DFT results

Formula & Symmetry & System & Functional & Remark & Result \\
\hline
copper (Cu) & Fm$\bar{3}$m & (110) biaxial tension, equal in-plane strains, zero out-of-plane normal stress & r2SCAN & - & average in-plane true stress at 0.8% biaxial strain 2.23 GPa; average in-plane true stress at 2% biaxial strain 5.37 GPa; average in-plane true stress at 4% biaxial strain 10.0 GPa; average in-plane true stress at 6% biaxial strain 14.0 GPa \\
amorphous InZnO_x (In/Zn = 1/3) & - & O atom (bonded to 2 In and 2 Zn; 2.75 Å from the defect) at an O vacancy holding one H (charge -1; as H on metal; the missing O was bonded to 4 Zn; nearest metals Zn at 1.3 Å, Zn at 1.7 Å, Zn at 1.7 Å, Zn at 2.8 Å and In at 3.3 Å) & HSE06 on r2SCAN geometries & such values missed their lab check; a learned potential made the glass; it may ionize in a larger cell; metals trap two of the electrons, and in HSE06 such forms are almost never as stable as charge +1; includes a lasting rearrangement of the glass & ¹⁷O quadrupole coupling C_Q (eQV_zz/h) -1.95 MHz \\